Simulation summary

We ran HISS on F on O's site next to a vacancy of O in alpha-Al2O3 [R-3c] (net spin 0 μB at charge +3 and 1 μB at charge +2, in a metastable form at charge +3) (remark: the pair isn't bound at some charges; such values missed their lab check) and found that its relaxation energy (charge +3, from the geometry of charge +2) is 1.68 eV, its Huang Rhys factor (charge +3, from the geometry of charge +2) is 27, its effective phonon energy (charge +3, along the +3/+2 configuration coordinate) is 55 meV, its relaxation energy (charge +2, from the geometry of charge +3) is 1.66 eV, its Huang Rhys factor (charge +2, from the geometry of charge +3) is 27 and its effective phonon energy (charge +2, along the +3/+2 configuration coordinate) is 55 meV.

We ran HISS on a vacancy of Zn in ZnTe [F-43m] (net spin 0 μB at charge 0 and 1 μB at charge -1) (remark: the spin is unsure; such values missed their lab check) and found that its relaxation energy (charge -1, from the geometry of charge 0) is 1.61 eV.

When the vacancy–aluminum complex (V_O–Al_Hf) in monoclinic HfO₂ (on the O site with 3 Hf neighbours at a mean 2.08 Å, net spin 1 μB at charge 0 and 0 μB at charge -1, in a metastable form at charge -1) is calculated with HSE06 hybrid DFT (remark: such values missed their lab check), the relaxation energy (charge 0, from the geometry of charge -1) is 1.10 eV, the Huang Rhys factor (charge 0, from the geometry of charge -1) is 35, the effective phonon energy (charge 0, along the 0/-1 configuration coordinate) is 26 meV, the relaxation energy (charge -1, from the geometry of charge 0) is 0.94 eV, the Huang Rhys factor (charge -1, from the geometry of charge 0) is 31 and the effective phonon energy (charge -1, along the 0/-1 configuration coordinate) is 24 meV.

When a vacancy of Sb in zinc-blende GaSb [F-43m] (net spin 1 μB at charge 0 and 0 μB at charge -1) is calculated with r2SCAN meta-GGA (remark: one charge is never the lowest (negative U); the same atoms are lower as another defect; such values missed their lab check), the relaxation energy (charge -1, from the geometry of charge 0) is 0.39 eV.